DFT results

DFT (r2SCAN) predicts that nickel replacing platinum in Pt2 Si3 (P63/mmc) (1 of 16 replaced) has a density of states within about 0.4 eV of the Fermi level of 0.261 states/eV per atom.
DFT (PBEsol) gives Al1 Hf1 Pd5 (P4/mmm) (remark: doubtful) a density of states within about 0.4 eV of the Fermi level of 0.211 states/eV per atom.
BEEF-vdW predicts that tantalum replacing zirconium (site 3 of 4) in C2 Hf1 N3 Zr4 (I4mm) (1 of 20 replaced) has a density of states within about 0.4 eV of the Fermi level of 0.282 states/eV per atom.
DFT (r2SCAN) predicts that a neutral Au vacancy (8-fold site) in Y4Au3Zn (P4/mmm) (32-atom cell) (remark: doubtful) has a density of states within about 0.4 eV of the Fermi level of 0.591 states/eV per atom.
DFT (PBEsol) predicts that a neutral tantalum-site vacancy (14-fold site) in Ta4 V3 (P6/mmm) (28 atoms/cell) has a density of states within about 0.4 eV of the Fermi level of 1.099 states/eV per atom.
rev-vdW-DF2 gives alpha-Ta2C a density of states within about 0.4 eV of the Fermi level of 0.264 states/eV per atom.
DFT (PBEsol) predicts that fluorine replacing sulfur (6-fold site) in S4 V3 (P63/m) (1 of 16 replaced) (remark: doubtful: the cell isn't fully relaxed) has a density of states within about 0.4 eV of the Fermi level of 0.581 states/eV per atom.
hybrid DFT (HSE06) gives neutral yttrium on the tin site in Rh2 Sn1 Y1 (P4/mmm) (32 atoms/cell) a density of states within about 0.4 eV of the Fermi level of 0.375 states/eV per atom.
DFT (PBEsol) predicts that zinc replacing bismuth in kusachiite (Bi2CuO4) (1 of 8 replaced) (remark: not the ground state; doubtful: the moment doesn't fit the electron count, so bands are partly filled on this k-mesh) has a density of states within about 0.4 eV of the Fermi level of 0.234 states/eV per atom, a spin polarisation near the Fermi level of 2.93 %, a net spin moment of the cell of 1.269 μB and a largest spin moment on one atom of 0.508 μB.
SCAN+rVV10 gives neutral boron on the carbon site (site 2 of 2) in B1 C2 La1 Y1 (I4mm) (25 atoms/cell) a density of states within about 0.4 eV of the Fermi level of 0.271 states/eV per atom.
vdW-DF2 predicts that Al4 Co5 Mn1 (P4/mmm) has a density of states within about 0.4 eV of the Fermi level of 0.547 states/eV per atom, a spin polarisation near the Fermi level of 39.90 % and a largest spin moment on one atom of 2.800 μB.
DFT (r2SCAN) predicts that a neutral hafnium-site vacancy in Hf2 Pd9 Zr1 (P4/mmm) (24 atoms/cell) (remark: doubtful: the average over energy may be far from the value at the Fermi level itself, and can even change the other way) has a density of states within about 0.4 eV of the Fermi level of 0.459 states/eV per atom.
r²SCAN+SOC predicts that Sn substituting for In (site 1 of 3) in PdIn6 (P4/mmm) (1 in 24) has a density of states within about 0.4 eV of the Fermi level of 0.436 states/eV per atom.
DFT (PBEsol) gives a neutral ruthenium-site vacancy in Ru1 Zr5 (P4/mmm) (24 atoms/cell) (remark: doubtful: the average over energy may be far from the value at the Fermi level itself, and can even change the other way) a density of states within about 0.4 eV of the Fermi level of 1.154 states/eV per atom.
DFT (r2SCAN) predicts that manganese replacing scandium (12-fold site) in As2 Mo1 Sc6 (P-62m) (1 of 18 replaced) has a density of states within about 0.4 eV of the Fermi level of 0.631 states/eV per atom, a spin polarisation near the Fermi level of -0.56 %, a net spin moment of the cell of 4.317 μB and a largest spin moment on one atom of 4.008 μB.
DFT (PBEsol) gives aluminum replacing zinc (site 1 of 2) in La5 Zn3 (P4/mmm) (1 of 12 replaced) a density of states within about 0.4 eV of the Fermi level of 1.025 states/eV per atom.